compound, system, method, remark, "energy of the transition state less that on the clean surface, both relative to the gas [eV]"
elementary step H2* → 2H* on Mo(110) in the presence of 1.7 (CH3)3CN* per nm², periodic surface cell of 1.75 square nanometres, r2SCAN+rVV10//rev-vdW-DF2, the same calculation in rev-vdW-DF2 missed its lab check on clean surfaces' barriers; the clean surface's cell may differ in width, 0.02
reaction Ru(EtCp)2* → Ru(cyclo[C(CHCH3)CHCHCHCH])(EtCp)* + H* on Ru(0001) precovered with 7.5 NH per nm², periodic surface cell of 1.59 square nanometres, r2SCAN+rVV10//rev-vdW-DF2, the same calculation in rev-vdW-DF2 missed its lab check on clean surfaces' barriers; it binds differently on the clean surface, 1.11
conversion of surface-bound BH3 to surface-bound BH2 and one H adatom on Rh(111) with acac preadsorbed at an areal density of 1.3 nm⁻², "1.57 nm² cell, acac: acetylacetonate", RPBE//rev-vdW-DF2, the clean surface's cell may differ in width, 0.07
reaction AlH3(N(CH3)3)* → AlH2(N(CH3)3)* + H* on Ir(111) precovered with 11.6 F per nm², periodic surface cell of 1.03 square nanometres, r2SCAN+rVV10//rev-vdW-DF2, the same calculation in rev-vdW-DF2 missed its lab check on clean surfaces' barriers; the saddle has no imaginary mode on a rigid slab; the clean surface's value is doubtful, -2.28